DFT results

Formula  Case  Method  Remark  ¹⁷O quadrupole coupling constant (C_Q) [MHz]
amorphous InGaZnO4 with a low mass density of 5.24 g cm⁻³  O atom (bonded to 1 Ga and 2 Zn at 1.77 to 1.95 Å), quenched sample no. 7, free of defects  HSE06 on r2SCAN geometries  such values missed their lab check; a learned potential made the glass  4.89